Calculated properties

MoWO6 [Imma], -1.5% isotropic strain within the (001) plane by PET-MAD-S 1.6 (machine-learned potential) → E(ε) − E(0) 7.130 meV per atom, avg. in-plane stress (+ = tension) -5.359 GPa
TaVC [P3m1] by PET-OMat-S (machine-learned potential) → second-order elastic constant C44 70.74 GPa, Hill-averaged Poisson ratio 0.315, longitudinal sound velocity v_l (polycrystalline) 5.653 km/s, speed of sound (shear waves, polycrystal) 2.939 km/s, Debye temperature derived from elastic moduli 422.0 K
MoWS2Se2 [P-6m2], +3% isotropic strain within the (0001) plane by PBE+D3(BJ) → lattice constant a 3.309 angstrom, c 12.27 angstrom, density 7.162 g/cc, mean distance to the closest neighbouring atom 2.489 angstrom, minimum first-shell distance around S 2.439 angstrom, maximum distance from S to its first-shell neighbors 2.439 angstrom
MoW2TaSe8 [P3m1] by PBE+D3(BJ) → lattice constant a 3.317 angstrom, c 25.42 angstrom, density 8.747 g/cc, mean distance to the closest neighbouring atom 2.548 angstrom, minimum first-shell distance around Se 2.535 angstrom, maximum distance from Se to its first-shell neighbors 2.574 angstrom
CsCl-type MnNi, -2% isotropic strain within the (001) plane by MEAM (force field) → E(ε) − E(0) -20.34 meV per atom, avg. in-plane stress (+ = tension) 11.48 GPa
SnGeSi2O8 [P2/m], +2.4% biaxial strain in the (001) plane by HSE06@PBE → calculated smallest valence-to-conduction band gap at the same k-point 3.660 eV
CuNiRh [Fmm2] by LDA → density of electronic states g(E) within roughly 0.2 eV on either side of the Fermi level 1.467 states/eV per atom, ⟨v_F⟩ 2.554 10⁵ m/s, spin polarisation in the vicinity of the Fermi level -31.33 %, max. atomic spin moment m_s 0.551 μB
YLuO3 [P3m1], P3m1 order with 33% unlike pairs by PBE → volume 13.4 Å³/atom